LaPt4Ni intermetallic (P6/mmm, no. 191)
functional: WC
N(E) within ~0.4 eV of E_F: 0.769 states/eV per atom

A15 Mo3Si (Pm-3n)
functional: r²SCAN
N(E) within ~0.4 eV of E_F: 0.462 states/eV per atom

K2BaTa3O9 (P-3m1), Nb substituting for Ta (site 2 of 2), 1 in 6
functional: r²SCAN
N(E) within ~0.4 eV of E_F: 0.143 states/eV per atom

Pd9Al2Bi intermetallic (P4/mmm, no. 123)
functional: r2SCAN+SOC
N(E) within ~0.4 eV of E_F: 0.548 states/eV per atom

Heusler NbRu2Al, substitutional Cr on the Al site (Cr_Al), sublattice concentration 1/8
functional: PBEsol
N(E) within ~0.4 eV of E_F: 0.259 states/eV per atom
spin polarization near the Fermi level: 38.07 %
net spin magnetic moment per cell: 2.307 μB
highest spin magnetic moment among all atomic sites: 2.230 μB

lanthanum copper oxide (La2Cu2O5) (Pbam, no. 55), substitutional As on the Cu site (As_Cu), sublattice concentration 1/8
functional: HSE06
N(E) within ~0.4 eV of E_F: 0.060 states/eV per atom

AuClF (C2/c, no. 15)
functional: LDA
N(E) within ~0.4 eV of E_F: 0.461 states/eV per atom

VWPt6 intermetallic (P-6m2, no. 187)
functional: SG4
N(E) within ~0.4 eV of E_F: 0.865 states/eV per atom

tin telluride (SnTe3) (P4/mmm, no. 123), substitutional Bi on the Sn site (Bi_Sn), sublattice concentration 1/8
functional: HSE06
N(E) within ~0.4 eV of E_F: 0.393 states/eV per atom

Ag2CuAl2 (R-3m)
functional: PBEsol
N(E) within ~0.4 eV of E_F: 0.308 states/eV per atom

Ca2Ag4ZnGa3 intermetallic (P-4m2, no. 115), neutral Ag vacancy (V_Ag) (site 3 of 3), 30 atoms per supercell
functional: HSE06
N(E) within ~0.4 eV of E_F: 0.393 states/eV per atom

Pd4Mg3Al intermetallic (Im-3m, no. 229)
functional: PBEsol
N(E) within ~0.4 eV of E_F: 0.390 states/eV per atom
highest zone-center phonon frequency of the computed cell: 314.3 cm⁻¹
mixing energy relative to PdAl and PdMg in the Pm-3m structure: -14.43 meV/atom

Sr2Ir3CuGa4 intermetallic (P-4m2, no. 115)
functional: AM05
N(E) within ~0.4 eV of E_F: 0.457 states/eV per atom

SnPtS3Te (Cm, no. 8), neutral S vacancy (V_S) (site 3 of 6), 24 atoms per supercell
functional: optB88-vdW
N(E) within ~0.4 eV of E_F: 0.173 states/eV per atom

La2Pd4As3Te (C222, no. 21), substitutional Pb on the As site (Pb_As) (5-fold site), sublattice concentration 1/9
functional: HSE06
N(E) within ~0.4 eV of E_F: 0.349 states/eV per atom

Fe5Co3 (P4/mmm), neutral Co vacancy (site 1 of 2), 32-atom cell
functional: BEEF-vdW
N(E) within ~0.4 eV of E_F: 0.586 states/eV per atom
spin polarization near the Fermi level: -44.39 %
net spin magnetic moment per cell: 71.76 μB
highest spin magnetic moment among all atomic sites: 2.771 μB

CoAg2Al2 intermetallic (R3m, no. 160), substitutional Pt on the Co site (Pt_Co), sublattice concentration 1/7
functional: LDA
N(E) within ~0.4 eV of E_F: 0.643 states/eV per atom
spin polarization near the Fermi level: -34.27 %
net spin magnetic moment per cell: 6.493 μB
highest spin magnetic moment among all atomic sites: 1.065 μB

Sr2IrCoSi2 (P-4m2)
functional: r²SCAN
N(E) within ~0.4 eV of E_F: 0.495 states/eV per atom

SnSi2Ge3 (P21), neutral Sn-on-Si antisite (site 2 of 2), 24-atom cell
functional: r²SCAN
N(E) within ~0.4 eV of E_F: 0.070 states/eV per atom

vanadium aluminum carbide (V3Al2C) (P4_132, no. 213), substitutional B on the C site (B_C), B doping level: 12.5%
functional: HSE06
N(E) within ~0.4 eV of E_F: 0.361 states/eV per atom

niobium aluminum boride (Nb4AlB) (P4/mcc, no. 124), neutral Nb vacancy (V_Nb), 24 atoms per supercell
functional: r²SCAN
N(E) within ~0.4 eV of E_F: 0.625 states/eV per atom

iridium nickel silver oxide (IrNi2AgO6) (R3, no. 146), substitutional Co on the Ni site (Co_Ni) (3-fold site), Co doping level: 25%
functional: vdW-DF2
N(E) within ~0.4 eV of E_F: 0.745 states/eV per atom
spin polarization near the Fermi level: -1.49 %
net spin magnetic moment per cell: 4.25 μB
highest spin magnetic moment among all atomic sites: 1.209 μB

NbBSe (R-3m, no. 166), neutral Se vacancy (V_Se), 24 atoms per supercell
functional: SCAN+rVV10
N(E) within ~0.4 eV of E_F: 0.240 states/eV per atom

yttrium niobium nitride (YNbN2) (Pnma, no. 62), neutral N vacancy (V_N) (next to 2 Nb), 32 atoms per supercell
functional: HSE06
N(E) within ~0.4 eV of E_F: 0.256 states/eV per atom